First-principles data

Q: What does ωB97M-V//r²SCAN+rVV10 give for the reaction O-Mn(iPr-amd)* + H2O + H2O → O-Mn(OH)* + HiPr-amd + H2O (co-reactant's ligand exchange; following O-H* + Mn(iPr-amd)2 → O-Mn(iPr-amd)* + HiPr-amd; the grafted Mn is bonded to one O and one OH of the surface; iPr-amd = N,N'-diisopropylacetamidinato) on hydroxylated α-cristobalite SiO₂(101) with 4.9 single silanols per nm² (1.63 nm² slab cell) (remark: r2SCAN+rVV10 missed its lab check on barriers; a barrierless path may exist; a lower path may exist)?
A: The activation barrier (from the adsorbed state) is 0.75 eV, the transition-state energy (relative to the separated reactants) is -0.62 eV, the reverse barrier (from the adsorbed products) is 0.77 eV and the overall barrier (largest rise from any state to a later one, desorption included) is 2.15 eV.

Task: estimate the RPBE//r²SCAN+rVV10 result for the reaction PHC(CH3)3* → PH* + H* + CH2C(CH3)2(g) (β-hydride elimination; the group's β H atom goes to a surface Ge atom that is two bonds from its site) at the two atoms of one dimer (Ge-PHC(CH3)3 and Ge-H) on Ge-terminated Si(001)-(2×1), clean apart from the reaction site, with Ge as the top atomic layer (2.36 nm² slab cell) (remark: not checked against measurements).
Answer: activation barrier 2.09 eV and reverse barrier (from an intermediate) 1.35 eV

Task: estimate the RPBE//r²SCAN+rVV10 result for the etch step CH3Cl(g) → CH3 (on 1 Ge) + Cl (on 1 Ge) (CH3Cl breaking its C-Cl bond) on bare Ge(111), with adatoms and rest atoms (2×2) (1.66 nm² cell) (remark: not checked against measurements).
Answer: activation barrier (from the adsorbed state) 0.71 eV, transition-state energy (relative to the separated reactants) 0.88 eV, reverse barrier 2.28 eV and overall barrier (largest rise from any state to a later one) 0.88 eV

Task: estimate the r²SCAN+rVV10 result for the etch step (*N)2SiF2 + HF(g) → (*N)SiF3 + *NH (HF breaking the Si-N back bond; once the site has reacted with 1 HF) on β-Si3N4(10-10) with 4.5 NH2 and 4.5 NH per nm² (1.32 nm² cell) (remark: this method missed its lab check on barriers).
Answer: activation barrier (from the adsorbed state) 1.86 eV, transition-state energy (relative to the separated reactants) 0.93 eV and reverse barrier 2.05 eV

Q: What does HSE06-D3(BJ)//r²SCAN+rVV10 give for the etch step (*Si)2(*SiCl)SnCl + Cl2(g) → (*Si)2SnCl2 + *SiCl2 (Cl2 breaking the Sn-Si dimer bond; Sn in place of the reacting Si atom) on Si(100)-(2×1), with one Cl on each dimer atom (1.18 nm² cell) (remark: r2SCAN+rVV10 missed its lab check on barriers; a lower path may exist; a spin crossing wasn't calculated; a state is metallic, and so sensitive to the k-mesh; its electronic state is in doubt)?
A: The activation barrier (from the adsorbed state) is 1.29 eV, the transition-state energy (relative to the separated reactants) is 1.05 eV and the overall barrier (largest rise from any state to a later one) is 1.29 eV.

Q: What does PBE0-D3(BJ) on r²SCAN+rVV10 geometries give for the reaction Nb-O + CH3OH → Nb-OCH3 + H-O of one molecule with one Nb-O bond in a-Nb₂O₅ (site selected as typical, Nb–O distance 1.83 Å, first shell of 5 O for the attacked Nb and 2 Nb for the leaving O, Nb–O–Nb = 136°) (remark: barely checked against measurements; a learned potential made the glass; other bonds change too; probably about 0.2 eV too low, to judge by coupled cluster on molecules; the search is unsure in glasses with a metal; includes the molecule's move from another atom, where it may react more easily; the attacked bond doesn't fully break; the search may have missed a lower form)?
A: The activation barrier (from the molecule's lowest state beside the bond) is 0.94 eV.

Q: What does r²SCAN+rVV10 give for the etch step HBr(g) → Br (on 1 Ga) + H (on 1 P) (HBr splitting its H-Br bond, starting over Ga and P) on clean GaP(110) (lateral cell area of 1.25 nm²) (remark: not checked against measurements; no saddle was found; the barrier from the intact adsorbed state is unknown)?
A: The activation barrier (from the start of the path) is 0.00 eV.

Task: estimate the r²SCAN+rVV10 result for the reaction O-H* + Ta(NMe2)5 → O-Ta(NMe2)4* + HNMe2 (first ligand exchange) on hydroxylated monoclinic ZrO2(-111), with 2.3 terminal OH, 2.3 bridging OH and 2.3 H2O per nm² (1.33 nm² cell) (remark: this method missed its lab check on barriers).
Answer: activation barrier (from the adsorbed state) 0.10 eV, transition-state energy (relative to the separated reactants) -0.87 eV and reverse barrier (from the adsorbed products) 0.50 eV

Q: What does r²SCAN+rVV10 give for the etch step (*NH)2(*O)Si(OH) + HF(g) + H2O(g) → (*NH)2(*O)SiF + H2O(g) + H2O(g) (HF replacing OH, with H2O as the proton's relay) on amorphous Si₂N₂O surface with 1.7 NH₂/nm², 3.4 OH/nm² and 3.4 NH/nm² (Si center, neighbors before reaction O (1.62 Å), O (1.66 Å), N (1.70 Å) and N (1.73 Å), scission of the 1.62 Å bond, 1.18 nm² cell) (remark: this method missed its lab check on barriers; a higher saddle may lie on the way; its edge-sharing tetrahedra may be unusually reactive; one patch of a glass that a learned potential made; one site of one small amorphous model; the saddle may be that of another motion; the surface is metastable, as it has a lower form)?
A: The activation barrier (from the adsorbed state) is 1.26 eV, the transition-state energy (relative to the separated reactants) is -0.42 eV, the reverse barrier (from the adsorbed products) is 0.73 eV and the overall barrier (largest rise from any state to a later one, desorption included) is 1.40 eV.

Q: What does rev-vdW-DF2//r²SCAN+rVV10 give for the reaction O-H* + Hf(NMe2)4 → O-Hf(NMe2)3* + HNMe2 (first ligand exchange) on GaAs(110) with adsorbed OH (one per top Ga) and H (one per top As) (1.35 nm² slab cell) (remark: r2SCAN+rVV10 missed its lab check on barriers; a barrierless path may exist; a lower path may exist; a more strongly bound state lies off this path)?
A: The activation barrier (from the adsorbed state) is 0.01 eV.

Task: estimate the HSE06-D3(BJ)//r²SCAN+rVV10 result for the etch step *AlF + *O + HF(g) + H2O(g) → *AlF-F + *O-H + H2O(g) (HF splitting its H-F bond over AlF and O, with H2O as the proton's relay) on amorphous Al2O3 with 7.2 F per nm² (at a site with one Al that starts bonded to F at 1.78, O at 1.80, O at 1.88, O at 1.88 and O at 1.88 Å, 1.11 nm² cell) (remark: not checked against measurements; a barrierless path may exist; a higher saddle may lie on the way; a lower path may exist; a surface atom is also pulled from its site; one patch of a glass that a learned potential made; one site of one small amorphous model; the saddle covers only a later part of the step; the surface is metastable, as it has a lower form).
Answer: activation barrier (from the start of the path) 0.33 eV, transition-state energy (relative to the separated reactants) -2.13 eV and overall barrier (largest rise from any state to a later one, desorption included) 1.19 eV

Task: estimate the r²SCAN on r²SCAN+rVV10 geometries result for the reaction Si-N + HCl → Si-Cl + H-N of one molecule with one Si-N bond in amorphous Si4O5N2 (at one 1.62 Å bond picked for a low transition state, with the attacked Si bonded to 4 N, and the leaving N to 2 Si at an angle of 142° to the bond) (remark: barely checked against measurements; a learned potential made the glass; probably about 0.2 eV too low, to judge by coupled cluster on molecules; next to no barrier is left with zero-point energy; the attacked bond doesn't fully break).
Answer: activation barrier (from the molecule's lowest state beside the bond) 0.05 eV

Q: What does HSE06-D3(BJ)//r²SCAN+rVV10 give for the reaction Si2Cl6 → SiCl3* + SiCl3* (dissociative adsorption; SiCl3 = trichlorosilyl) on bare surface of amorphous InGaZnO₄ (periodic cell with a 1.16 nm² cross section) (remark: r2SCAN+rVV10 missed its lab check on barriers; a barrierless path may exist; one patch of a glass that a learned potential made)?
A: The activation barrier (from the adsorbed state) is 0.09 eV, the transition-state energy (relative to the separated reactants) is -1.11 eV, the reverse barrier is 1.84 eV and the overall barrier (largest rise from any state to a later one) is 0.09 eV.

Q: What does HSE06-D3(BJ)//r²SCAN+rVV10 give for the etch step ClF3(g) → ClF2 (on 1 S and 1 Zn) + F (on 1 Zn) (ClF3 breaking its Cl-F bond) on clean zb ZnS(110) slab (lateral cell area of 1.22 nm²) (remark: not checked against measurements; a barrierless path may exist)?
A: The activation barrier (from the adsorbed state) is 0.19 eV, the transition-state energy (relative to the separated reactants) is -0.71 eV and the reverse barrier is 0.57 eV.

Task: estimate the r²SCAN+rVV10 result for the etch step ClF3(g) → Cl (on 3 Ti) + 3 F (each on 3 Ti) (ClF3 breaking its Cl-F bond) on TiN(111) with Ti termination, clean (lateral cell area of 0.93 nm²) (remark: not checked against measurements; no saddle was found; r2SCAN+rVV10's magnetism here may be an artefact).
Answer: activation barrier (from the start of the path) 0.00 eV

Q: What does HSE06-D3(BJ)//r²SCAN+rVV10 give for the reaction O-H* + O-Ti(OH)3* → (O)2Ti(OH)2* + H2O (condensation; following O-H* + TiCl4 → O-TiCl3* + HCl and then O-TiCl3* + H2O → O-TiCl2(OH)* + HCl and then O-TiCl2(OH)* + H2O → O-TiCl(OH)2* + HCl and then O-TiCl(OH)2* + H2O → O-Ti(OH)3* + HCl; the grafted Ti is bonded to two O of the surface) on hydroxylated anatase TiO₂(001) surface with a terminal OH density of 4.7 nm⁻² (1.28 nm² slab cell) (remark: not checked against measurements)?
A: The activation barrier is 0.47 eV and the reverse barrier (from the adsorbed products) is 0.11 eV.